First-principles data

[the relaxation of a second structure type (r²SCAN)] NaCl-type gallium mononitride: change in DFT band gap on going to the zinc-blende structure = 1.01 eV, relative change in volume on going to the zincblende phase = 21.3 %
[the relaxation of a second structure type (r²SCAN)] AsTe in Fm-3m: change in DFT band gap on going to the zinc-blende structure = 0.00 eV, relative change in volume on going to the zincblende phase = 39.5 %
[the relaxation of a second structure type (r²SCAN)] rocksalt barium polonide: change in DFT band gap on going to the zinc-blende structure = 0.58 eV, relative change in volume on going to the zincblende phase = 36.4 %
[the relaxation of a second structure type (r²SCAN+rVV10)] NaCl-type sodium hydride: change in DFT band gap on going to the zinc-blende structure = -0.38 eV, relative change in volume on going to the zincblende phase = 27.2 %